DFT results

ωB97X-D3(BJ) predicts that the gas-phase oxygen transfer MoCp2 + N2O → MoOCp2 + N2 has an entropy change of the reaction at 298 K and 1 bar of -16.3 J/(mol K) and a reaction zero-point energy change ΔE_ZPE of 0.2 kJ/mol.

r²SCAN on r²SCAN+rVV10 geometries gives the reaction Si-O + H2O → Si-OH + H-O of one molecule with one Si-O bond in Si4O5N2 in non-crystalline form (at one 1.61 Å bond picked as typical, with the attacked Si bonded to 3 O and 1 N, and the leaving O to 2 Si at an angle of 149° to the bond) (remark: not checked against measurements; a learned potential made the glass) an energy of the pre-reaction complex relative to the gas-phase molecule and the bare glass of 0.05 eV.

r²SCAN+rVV10 predicts that a gain peak (mostly the O-H stretch of hydrogen-bonded OH bonded to Si; the lower in wavenumber of 2 such) in the infrared difference spectrum (after less before, reacting groups only, field normal to the surface, 20 cm-1 line width) of the step O-H* + O-Hf(C5H5)(NMe2)2* → (O)2Hf(C5H5)(NMe2)* + HNMe2 (earlier: HfCp(NMe2)3 binds at O-H and loses NMe2 as HNMe2) on amorphous SiO2 with a surface OH density of 4.1 nm⁻² (1.5 nm² cell) (remark: not checked against measurements; one small patch, and a learned potential made the glass; the product may have lower forms) has a ΔI_IR gained per cell (equal-height single line) of 350 km/mol.

HSE06 gives a Rh dopant on an Al site in alpha-alumina [R-3c, No. 167] (net spin 1 μB at charge -3 and 0 μB at charge -4) (remark: one charge is never the lowest (negative U); an unsure charge correction; such barriers missed their lab check, and real ones can be far lower) a classical electron-capture energy barrier from the crossing of the configuration-coordinate curves, initial charge -3 of 0.18 eV and an electron capture barrier from Marcus theory (initial charge state -3) of 0.14 eV.

transition-state theory on optB88-vdW//r²SCAN+rVV10 predicts that the reaction BuPO3H2 → C4H10O3P* + H* (by C-H scission; BuPO3H2 = butylphosphonic acid) on clean cobalt (0001) surface (1.47 nm² cell, gas at 10 Pa) (remark: r2SCAN+rVV10 missed its lab check on sticking probabilities; with estimated vibrations) has a log10 of the surface reaction rate constant relative to the adsorbed state, k in s⁻¹, T = 250 °C of 5.0.

HSE06 ΔSCF on r²SCAN geometries predicts that a Zn atom (neighbours O at 1.90, 1.93 and 1.93 Å; H at 1.71 Å; nearest metal In at 2.95 Å; 1.71 Å from the defect) at an O vacancy holding one H (charge -1; as H on metal; the missing O was bonded to 2 In and 2 Zn; nearest metals Zn at 1.9 Å, In at 2.1 Å, In at 2.1 Å, Zn at 2.5 Å and In at 3.2 Å) in In-Ga-Zn oxide (amorphous, 5:1:6 metal atomic ratio) (remark: not checked against measurements; a learned potential made the glass; it may ionize in a larger cell; metals trap two of the electrons, and in HSE06 such forms are almost never as stable as charge +1; without the cell's charged background, about 0.2 eV higher per unit of positive charge) has a zinc 2p core-level binding energy minus its mean value in the film without defects of 0.29 eV.

r²SCAN on r²SCAN+rVV10 geometries predicts that the reaction Si-O + H2O → Si-OH + H-O of one molecule with one Si-O bond in Zn2SiO4 in non-crystalline form (at one 1.6 Å bond picked for a low transition state, with the attacked Si bonded to 4 O, and the leaving O to 1 Si and 1 Zn at an angle of 109° to the bond) (remark: barely checked against measurements; a learned potential made the glass; other bonds change too; probably about 0.2 eV too low, to judge by coupled cluster on molecules; the search is unsure in glasses with a metal; the highest of 2 saddles; includes the molecule's move from another atom, where it may react more easily) has an energy barrier relative to the most stable pre-reaction complex at the bond of 0.79 eV.

r²SCAN+rVV10 gives the etch step (*Ge)SiH2F + H(g) → *Ge• + SiH3F(g) (H• breaking the last Si-Ge back bond, from the Si side) on H-covered Ge(111) with one adatom bound to each topmost Ge (1.25 nm² cell) (remark: this method missed its lab check on barriers; no saddle was found; semilocal DFT tends to lower or remove radicals' barriers; the barrier from the intact adsorbed state is unknown) a reaction barrier relative to the initial structure of the pathway of 0.00 eV and an overall reaction barrier, taken as the greatest climb from any state to a later one on the energy profile including desorption of 0.21 eV.

optB88-vdW//rev-vdW-DF2 predicts that the reaction Sc(CH3C(O)CHC(CH2)O)(acac)* → Sc(acac)* + CH3C(O)CHC(CH2)O* on Al/Sc-terminated Al3Sc(111) (acac: acetylacetonate) (remark: the same calculation in rev-vdW-DF2 missed its lab check) has an activation energy from the adsorbed reactant of 2.08 eV.

r²SCAN+rVV10//rev-vdW-DF2 predicts that the AlClF adsorbate on the Al/Ni-terminated NiAl(110) facet (remark: the same calculation in rev-vdW-DF2 missed its lab check) has a ΔE_form (ref. Al(s), HCl(g), HF(g), H2(g)) of -3.99 eV.

PBEsol on HSE06 geometries predicts that a Mn dopant on a Si site in 4H-silicon carbide (4H polytype, charge +1, spin 1, on the hexagonal site of Si, about C3v symmetry, nucleus: C with 4 Si at 1.88 to 1.89 Å, 3.62 Å from the atom with the most spin, mean of 3 alike) (remark: may be spin-contaminated) has an isotropic ¹³C hyperfine coupling constant of 0.45 MHz, an axial component b of the carbon-13 hyperfine tensor (A∥ = a + 2b) of 0.56 MHz and an atomic spin population (Voronoi partitioning) of 0.001 electrons.

r²SCAN on r²SCAN+rVV10 geometries gives one Cl2 molecule in hydrogenated amorphous silicon carbon nitride (SiCN:H) with 39 at.% H (model composition Si36N22C28H54) (at one cell's lowest site, centred 1.72 Å from the nearest atom of the undisturbed glass, closest contact Cl to N 2.32 Å) (remark: not checked against measurements; the glass is a bond-switching model; for the intact gas, which may also react with the glass) a binding energy of the dissolved species in the host (free gas as zero, negative if bound) of -0.04 eV.

r2SCAN predicts that gallium arsenide [F-43m, No. 216] (in hydrostatic tension) has a σ_hyd (tensile, mean linear strain 0.8%) of 1.63 GPa, a σ_hyd (tensile, mean linear strain 2%) of 3.74 GPa, a σ_hyd (tensile, mean linear strain 4%) of 6.46 GPa, a σ_hyd (tensile, mean linear strain 6%) of 8.37 GPa, a σ_hyd (tensile, mean linear strain 8%) of 9.70 GPa and a σ_hyd (tensile, mean linear strain 10%) of 10.5 GPa.

r²SCAN with HSE06 band edges predicts that Na on Al's site in wurtzite AlN [P63mc] (in the growth that favours it most, with chemical potentials relative to the elements of 0 eV for Na and -2.23 eV for Al) (remark: not converged with the cell's size; not checked against measurements) has an E_f(q = -2, E_F = E_VBM) of 8.91 eV and a midgap formation energy of 3.32 eV.

PBE0-D3(BJ)//ωB97X-D3(BJ) predicts that the electron-attachment-induced fragmentation of vapor-phase PtOF into PtF⁻ and neutral O (remark: not checked against measurements; a ground state's spin is unsure) has a 0 K thermochemical threshold energy of 2.16 eV.

PBE0-D3(BJ)//ωB97X-D3(BJ) gives the gas-phase dissociative ionization e⁻ + Ni(PF3)2 → Ni(PF3)⁺ + PF3 + 2 e⁻ (remark: not checked against measurements) a 0 K thermochemical threshold energy of 8.75 eV.